Computed values

h-BN (monolayer, free-standing), defect: Sn_B by rev-vdW-DF2 (remark: such values missed their lab check) => acceptor ionization energy (0/1-) 1.69 eV, charge-state transition energy E(0/-1) on the absolute vacuum scale -4.28 eV
sinoite (Si2ON2), substitutional Ru impurity at the Si site (RuSi) by DD-RSH-CAM (remark: less sure for a partly filled d or f shell; the host's gap may be too wide) => (2-/3-) defect level above the top of the valence band 6.60 eV, (2-/3-) defect level below the bottom of the conduction band 1.51 eV